Compound & Space group & measured & Functional & Result \\
\hline
trigonal manganese(II) chloride & P$\bar{3}$m1 & - & HSE06 & calculated minimum direct band gap 5.27 eV \\
tetragonal ordered InAs$_{0.5}$P$_{0.5}$ & P$\bar{4}$m2 & - & HSE06 & calculated minimum direct band gap 0.82 eV \\
α-tin tungstate & - & SnWO4 (β, P213): optical gap = 2.91 eV (powder, microcubes) & HSE06 & calculated minimum direct band gap 1.95 eV \\
orthorhombic zinc vanadium oxide (ZnV$_{3}$O$_{7}$) & Pnma & - & r2SCANh & calculated minimum direct band gap 2.63 eV; mass per unit volume 4.13 g/cm^3; formation energy ΔE$_{cp}$ relative to the most competing phases 30 meV/atom \\